Simulation summary

[r²SCAN+U] monoclinic Li3Mn(HPO4)(PO4) in P2_1, No. 4: dNN(H–O) = 1.04 Å, dNN(P–O) = 1.52 Å, dNN(Li–O) = 1.93 Å, dNN(Mn–O) = 2.13 Å
[DFT (r2SCAN)] tetragonal Ti9GaAl2 in P4/mmm, No. 123: dNN(Ti–Ga) = 2.84 Å, Ti–Ti nearest-neighbor distance = 2.84 Å, dNN(Ti–Al) = 2.86 Å
[DFT (r2SCAN)] Sc4C2PH in Cmcm: dNN(Sc–H) = 2.01 Å, dNN(Sc–C) = 2.25 Å, dNN(Sc–P) = 2.62 Å
[r²SCAN+rVV10] triclinic RbSiS3 in P-1, No. 2: dNN(Si–S) = 2.14 Å, S–S nearest-neighbor distance = 2.14 Å, dNN(Rb–S) = 3.35 Å
[r²SCAN+U] monoclinic NaCu2H3S2O10 in C2/m, No. 12: dNN(H–O) = 0.99 Å, dNN(S–O) = 1.45 Å, dNN(Cu–O) = 1.95 Å, dNN(Na–O) = 2.58 Å
[r²SCAN+rVV10] rhombohedral TlCu2AsCl6 in R-3, No. 148: dNN(Cu–Cl) = 2.21 Å, dNN(As–Cl) = 2.52 Å, dNN(Tl–Cl) = 3.11 Å
[DFT (r2SCAN)] hexagonal Hf3Mn2In3 in P-62m, No. 189: dNN(Hf–Mn) = 2.78 Å, dNN(Mn–In) = 2.89 Å
[DFT (r2SCAN)] TaAs in P-6m2: dNN(Ta–As) = 2.62 Å
[DFT (r2SCAN)] CaCuSiO4·H2O in P21/c: dNN(H–O) = 0.98 Å, dNN(Si–O) = 1.62 Å, dNN(Cu–O) = 1.91 Å, dNN(Ca–O) = 2.32 Å
[r²SCAN+U+rVV10] monoclinic CrP5O15 in Pc, No. 7: dNN(P–O) = 1.49 Å, dNN(Cr–O) = 1.95 Å
[r²SCAN+rVV10] orthorhombic Rb5SbO4Br2 in Amm2, No. 38: dNN(Sb–O) = 1.89 Å, dNN(Rb–O) = 2.80 Å, dNN(Rb–Br) = 3.25 Å
[DFT (r2SCAN)] YMgO(BO3) in Pnma: dNN(B–O) = 1.38 Å, dNN(Mg–O) = 1.96 Å, dNN(Y–O) = 2.16 Å
[DFT (r2SCAN)] triclinic Pr2MoB2O9 in P-1, No. 2: dNN(B–O) = 1.35 Å, dNN(Mo–O) = 1.75 Å, dNN(Pr–O) = 2.39 Å
[DFT (r2SCAN)] tetragonal ordered Sc2Mg0.5Zn2.5 in P4/mmm, No. 123: dNN(Mg–Zn) = 2.86 Å, dNN(Sc–Zn) = 2.86 Å
[r²SCAN+rVV10] PdSn4Se3 in Pm: dNN(Pd–Sn) = 2.65 Å, dNN(Sn–Se) = 2.71 Å
[DFT (r2SCAN)] monoclinic CsCO2N5 in C2/c, No. 15: dNN(O–N) = 1.22 Å, N–N nearest-neighbor distance = 1.32 Å, dNN(C–N) = 1.33 Å, dNN(Cs–O) = 3.13 Å
[DFT (r2SCAN)] monoclinic LiGd2RhO6 in P2_1/c, No. 14: dNN(Rh–O) = 1.93 Å, dNN(Li–O) = 2.01 Å, dNN(Gd–O) = 2.27 Å
[r²SCAN+rVV10] monoclinic Sr3S2Cl2 in C2/m, No. 12: dNN(Sr–S) = 2.92 Å, dNN(Sr–Cl) = 2.96 Å
[DFT (r2SCAN)] La2Ni4GeP3 in P4mm: dNN(Ni–P) = 2.26 Å, dNN(Ni–Ge) = 2.37 Å, dNN(La–Ni) = 3.12 Å, dNN(La–P) = 3.12 Å
[DFT (r2SCAN)] C40 tantalum digermanide in P6_422, No. 181: Ge–Ge nearest-neighbor distance = 2.65 Å, dNN(Ta–Ge) = 2.67 Å
[DFT (r2SCAN)] tetragonal Ac2Fe3CoSi4 in P-4m2, No. 115: dNN(Co–Si) = 2.32 Å, dNN(Fe–Si) = 2.32 Å, dNN(Ac–Si) = 3.31 Å
[DFT (r2SCAN)] tetragonal Nd2Cu2O2SeS in P4mm, No. 99: dNN(Nd–O) = 2.32 Å, dNN(Cu–S) = 2.37 Å, dNN(Cu–Se) = 2.54 Å
[DFT (r2SCAN)] Ca5AgGa2 in I4/mcm: Ga–Ga nearest-neighbor distance = 2.67 Å, dNN(Ca–Ga) = 3.12 Å, dNN(Ca–Ag) = 3.38 Å
[DFT (r2SCAN)] tetragonal LaAlSi in I4_1md, No. 109: dNN(Al–Si) = 2.45 Å, dNN(La–Si) = 3.26 Å
[DFT (r2SCAN)] monoclinic Ba2Mg3Ga2 in C2/m, No. 12: dNN(Mg–Ga) = 2.84 Å, dNN(Ba–Ga) = 3.54 Å
[r²SCAN+U] InVF6 in R-3: dNN(V–F) = 1.94 Å, dNN(In–F) = 2.08 Å
[DFT (r2SCAN)] orthorhombic Sc2HfRu2 in Cmmm, No. 65: dNN(Sc–Ru) = 2.74 Å, dNN(Hf–Ru) = 2.78 Å
[DFT (r2SCAN)] tetragonal Hf2FePdSb2 in I-42d, No. 122: dNN(Fe–Sb) = 2.62 Å, dNN(Hf–Fe) = 2.64 Å, dNN(Hf–Pd) = 2.72 Å
[DFT (r2SCAN)] cubic Ag3Sn in Fm-3m, No. 225: Ag–Ag nearest-neighbor distance = 2.91 Å, dNN(Ag–Sn) = 2.91 Å
[DFT (r2SCAN)] tetragonal SrMgGa3 in I-4m2, No. 119: Ga–Ga nearest-neighbor distance = 2.54 Å, dNN(Mg–Ga) = 2.71 Å, dNN(Sr–Ga) = 3.35 Å
[DFT (r2SCAN)] orthorhombic Ni2Ir in Immm, No. 71: dNN(Ni–Ir) = 2.54 Å
[DFT (r2SCAN)] tetragonal Dy2Pd2Cd in P4/mbm, No. 127: Pd–Pd nearest-neighbor distance = 2.79 Å, dNN(Dy–Pd) = 2.84 Å, dNN(Pd–Cd) = 3.01 Å